Computed values

crystal & system & functional & remark & net Bader charge per area of the lower MoSi2 [e/nm²] & net Bader charge per area of the TiN [e/nm²] & net Bader charge per area of the upper MoSi2 [e/nm²] \\
\hline
C11b MoSi2(110) / about 5 Å of melt-quenched TiN / C11b MoSi2(110) junction & small samples, N = 3, lowest-energy one taken, film stack named from the bottom layer upward, close-packed directions parallel & r²SCAN & a learned potential made the glass; the film has reacted with the leads & -1.5 & 0.1 & 1.4 \\